First-principles data

ZnBeS₂ (Pmn2₁) / HSE12s / average electron effective mass 0.38 m_e